Computed values

rhombohedral CdZn4S4Se (11-20) surface (space group R3m, no. 160), 7.8 Å thick film
functional: DFT-PBE
remark: doubtful: it includes the strain energy of another functional's geometry
E_surf: 0.32 J/m^2

tetragonal W2Mo (001) surface (space group I4/mmm, no. 139), 9.4 Å thick film
functional: DFT (LDA)
remark: doubtful: it includes the strain energy of another functional's geometry
E_surf: 4.39 J/m^2

face-centered cubic hafnium (110) surface, 14.0 Å thick film
functional: DFT-PBEsol
E_surf: 1.94 J/m^2

rhombohedral GaAlO3 (11-20) surface (space group R3c, no. 161), 7.4 Å thick film
functional: DFT-PBE
E_surf: 1.53 J/m^2

orthorhombic TiGaSb (100) surface (space group Fdd2, no. 43), 3.9 Å thick film
functional: PET-OMat-S (machine-learned potential)
E_surf: 0.97 J/m^2

rhombohedral copper aluminum ditelluride (11-20) surface (space group R-3m, no. 166), 6.0 Å thick film
functional: DFT-PBE
E_surf: 0.48 J/m^2

tetragonal LaNiBN (001) surface (space group P4/nmm, no. 129), 7.4 Å thick film
functional: DFT-r2SCAN
E_surf: 0.96 J/m^2

In2PSb (space group P3m1), (11-20) surface, 6.6 Å film
functional: PET-OMat-S (machine-learned potential)
E_surf: 0.35 J/m^2

NaPb (space group P4/mmm), (110) surface, 4.8 Å film
functional: DFT-PBE
remark: doubtful: it includes the strain energy of another functional's geometry
E_surf: 0.26 J/m^2

HfZrN2 (space group P-6m2), (11-20) surface, 4.8 Å film
functional: PET-OMat-S (machine-learned potential)
E_surf: 2.00 J/m^2

orthorhombic TaW (010) surface (space group Cmmm, no. 65), 4.6 Å thick film
functional: RPBE
remark: doubtful: it includes the strain energy of another functional's geometry
E_surf: 2.56 J/m^2

TaNbP2 (space group Imm2), (100) surface, 6.6 Å film
functional: PET-OMat-S (machine-learned potential)
E_surf: 2.53 J/m^2

MgZn4O5 (space group I4/mmm), (110) surface, 8.5 Å film
functional: DFT-r2SCAN
E_surf: 0.89 J/m^2

Ti4VN5 (space group Immm), (001) surface, 7.4 Å film
functional: DFT-r2SCAN
E_surf: 3.04 J/m^2

InSe (space group Pnnm), (010) surface, 5.5 Å film
functional: DFT-r2SCAN
remark: doubtful: it includes the strain energy of another functional's geometry
E_surf: 0.48 J/m^2

corundum-type Ti2O3 (space group R-3c), (0001) surface, 9.3 Å film
functional: PW91
remark: doubtful: it includes the strain energy of another functional's geometry
E_surf: 1.56 J/m^2

rhombohedral CdHgSTe (11-20) surface (space group R3m, no. 160), 6.6 Å thick film
functional: DFT (LDA)
remark: doubtful: it includes the strain energy of another functional's geometry
E_surf: 0.37 J/m^2

tetragonal LaScSi (100) surface (space group I4/mmm, no. 139), 8.7 Å thick film
functional: DFT-PBE
E_surf: 1.12 J/m^2

monoclinic Bi3SbSe3Te3 (010) surface (space group Cm, no. 8), 6.3 Å thick film
functional: SCAN
remark: doubtful: it includes the strain energy of another functional's geometry
E_surf: 0.36 J/m^2

rhombohedral yttrium oxide (0001) surface (space group R-3c, no. 167), 14.9 Å thick film
functional: DFT-PBE
remark: doubtful: it includes the strain energy of another functional's geometry
E_surf: 1.39 J/m^2
observed: Y2O3 (cubic, Ia-3): mean surface energy 1.66 J/m² (surface enthalpy)

TaCo3 (space group R-3m), (0001) surface, 16.4 Å film
functional: DFT-PBEsol
E_surf: 2.95 J/m^2

cubic VNiP (110) surface (space group F-43m, no. 216), 9.5 Å thick film
functional: PET-OMat-S (machine-learned potential)
E_surf: 1.23 J/m^2

zinc selenide (110) surface, 4.1 Å thick film
functional: PET-OMat-S (machine-learned potential)
E_surf: 0.23 J/m^2
observed: surface energy 0.6 J/m² ((110) face, fracture energy, fracture experiments)

orthorhombic TiMo (100) surface (space group Cmmm, no. 65), 9.4 Å thick film
functional: DFT-r2SCAN
remark: doubtful: it includes the strain energy of another functional's geometry
E_surf: 2.63 J/m^2